First-principles data

L12 Pd3Ti, +3% uniaxial strain along [111] / r2SCAN (remark: without LO-TO splitting) / highest Γ-point phonon frequency: 224 cm-1
CdHg2Zn2O5 (R3m) / PBEsol / formation enthalpy: -0.83 eV atom⁻¹
Al3Fe2 (P-3m1, no. 164), on the lattice of Fe2Ga3 / MS-PBEl / density of states N(E) averaged over approximately EF ± 0.2 eV: 0.550 states/eV per atom / near-EF spin polarization: -52.99 % / largest single-site spin moment (m_max): 2.099 Bohr magnetons
ScAcTeO6 (P312, no. 149), +1% uniaxial strain along [0001] / PBEsol / min. optical phonon freq. at Γ (imag. as negative): 93.75 cm-1
K2CsI3 (P-3m1, no. 164) / HSE06+BSE / BSE refractive index at 589 nm: 1.929
InScTe3 (Cmc21, no. 36) / r²SCAN+D3(BJ) / formation enthalpy: -0.93 eV atom⁻¹
ordered CdSe0.5Te0.5 (P3m1, no. 156) / r2SCAN / elastic constant C33: 74.47 GPa / elastic constant C44: 11.82 GPa / Poisson's ratio (Hill): 0.355 / polycrystalline longitudinal sound velocity: 3.352 km/s / transverse acoustic velocity vT in polycrystalline form: 1.589 km/s / ΘD (elastic): 167.6 K
AlAuInSc (Pmmm, no. 47) / TM (remark: doubtful) / average vF: 6.861 10⁵ m/s
W2SO5 (P4mm, no. 99), +0.5% biaxial strain in the (110) plane / HSE06 / computed E_gap: 1.65 eV
ordered Al1.5Ga0.5SbBi (Fmm2, no. 42) / MS0 / harmonic mean of the directional hole effective masses: 0.079 m_0 / mixing energy relative to Ga2SbBi and Al2SbBi in the P-4m2 structure: 5.492 meV atom⁻¹
Sr2BiSbO6 (R-3) / r2SCAN / min. optical phonon freq. at Γ (imag. as negative): 69.19 cm-1 / relative permittivity εr (electronic contribution, averaged over directions): 4.599 / directionally averaged long-wavelength refractive index: 2.144 / birefringence (ne − no): -0.082
VN (I4/mmm, no. 139), on the lattice of FeN / HSE06 / computed E_gap: 0.00 eV; vs observed: unstrained VN (NaCl type, Fm-3m): band gap 0 eV (a metal, no gap)